DFT results

According to r2SCAN+rVV10, orthorhombic ordered Ba0.25Sr0.75S in Cmmm (at T = 300 K) has a frequency below which heat is carried in 100 nm grains (50%) of 73 cm-1 and a frequency below which heat is carried in 100 nm grains (90%) of 143 cm-1.
At the r2SCAN meta-GGA level, triclinic K2MgMo2O8·2H2O in P-1 (at T = 300 K) shows a frequency below which heat is carried in 100 nm grains (50%) of 52 cm-1 and a frequency below which heat is carried in 100 nm grains (90%) of 152 cm-1.
According to r2SCAN meta-GGA, AlCrSe3 in Pnma (at 600 K) has a frequency below which heat is carried in 100 nm grains (50%) of 64 cm-1 and a frequency below which heat is carried in 100 nm grains (90%) of 113 cm-1.
At the r2SCAN meta-GGA level, triclinic Ge2O3F2 in P-1 (at T = 300 K) shows a frequency below which heat is carried in 100 nm grains (50%) of 109 cm-1 and a frequency below which heat is carried in 100 nm grains (90%) of 280 cm-1.